Simulation summary

Crystal; Symmetry; Functional; Fermi-level DOS projected onto Sr 4d orbitals (per eV per Sr atom); Fermi-level DOS projected onto Pd 4d orbitals (per eV per Pd atom); Fermi-level DOS projected onto Au 5d orbitals (per eV per Au atom); Fermi-level DOS projected onto Ga 4s orbitals (per eV per Ga atom); Fermi-level DOS projected onto Ga 4p orbitals (per eV per Ga atom)
tetragonal Sr2PdAu3Ga4; P-4m2; DFT (r2SCAN); 0.50; 0.23; 0.11; 0.064; 0.57